At the learned potential, on a structure that it relaxed and DFT didn't level, the (100) face of PbPtTe in P2<sub>1</sub>3 (slab: large) shows a MLIP adsorption energy of OH at the MLIP-relaxed geometry, without DFT relaxation of 0.70 eV, a MLIP adsorption energy of OOH at the MLIP-relaxed geometry, without DFT relaxation of 4.25 eV and an OH adsorption energy minus OOH adsorption energy from a machine learning potential on its own optimised structure without DFT reoptimisation of -3.55 eV.
According to r2SCAN+rVV10, for its lowest face, chalcopyrite cadmium tin phosphide in I-42d has a surface energy of 0.83 J/m² and an ionisation potential (IP) of the facet of 5.49 eV.
At the r2SCAN+rVV10 level, BiCoSb<sub>14</sub>Te<sub>24</sub> in Cm shows a modulus of rigidity of 18 GPa and a tensile modulus of 45 GPa.
At the r²SCAN level, MgPd2Si in Pnma shows a volume per atom of 16 Å3/atom.
At the r2SCAN+rVV10 level, ScZr3O in Pm-3m shows a modulus of rigidity of 64 GPa and a tensile modulus of 164 GPa.
According to r²SCAN, SrSi<sub>6</sub>N<sub>8</sub> in Imm2 has a ΔE<sub>f</sub> of -1.3 eV per atom.
At the r²SCAN level, Ti2MoB2 in P4/mbm shows a net magnetic moment μ of 0.0 μB per atom.
According to the study of adsorption in HSE06+D4 (starting from r2SCAN's structures), the (210) face of TaIrSi in Pnma has an energy of adsorption of hydrogen from D4-corrected HSE06 of -0.87 eV.
According to r²SCAN, Li<sub>6</sub>ZnGa<sub>2</sub> in Cmcm has a mean surface energy of the equilibrium morphology of 0.72 J/m², a largest {hkl} Wulff area fraction of 34 %, an equilibrium morphology flatness of 1.08, a degree of elongation of the equilibrium particle shape of 1.15, a sphericity (Wulff construction) of 0.94 and a formation energy at a particle size of 5 nm of -0.168 eV per atom.
According to RPBE, the (20-1) face of triiron tetraselenide in C2/m has a RPBE adsorption energy of O of 2.46 eV, a RPBE adsorption energy of C of 3.58 eV and a RPBE adsorption energy difference E<sub>ads</sub>(C) − E<sub>ads</sub>(O) of 1.12 eV.
At the r²SCAN level, the (010) face of Ir<sub>8</sub>As<sub>23</sub>P in Pm (remark: may be polar) shows an E<sub>surf</sub> of 1.2 J/m².
At the HSE06 level, Cs<sub>2</sub>TiTe<sub>3</sub>O<sub>12</sub> in R-3m shows a calculated E<sub>gap</sub> of 3.3 eV.